Calculations on SrAgGaGe2 in I-4m2 with hybrid DFT (HSE06) (remark: without LO-TO splitting) yield a top zone-centre optical mode of 236 cm-1.
With AM05, we obtain for Ba1 La1 Si2 Zn2 in P-3m1 a density of states N(E) averaged over approximately EF ± 0.2 eV of 0.620 states/eV per atom.
With DFT (PBEsol), we obtain for C1 Hf1 V1 in Pmn21 a density of states N(E) averaged over approximately EF ± 0.2 eV of 0.703 states/eV per atom, a VRH shear modulus G of 95.91 GPa, a Young's modulus E in the Hill approximation of 246.8 GPa, a free-carrier plasma energy averaged over all directions of 3.645 eV, an orientation-averaged ρλ product of 11.65 10⁻¹⁶ Ω m² and a Poisson's ratio (Voigt–Reuss–Hill average) of 0.286.
Calculations on Mo1 Se1 Te1 in Pm with r²SCAN+D3(BJ) yield a length of lattice vector a of 5.904 Å, a length of lattice vector b of 3.415 Å, a unit-cell edge length c of 7.157 Å, a density of 7.166 g/cm3, an average distance from each atom to its closest neighbor of 2.590 Å and an angle β between the conventional lattice vectors a and c of 103.7 deg.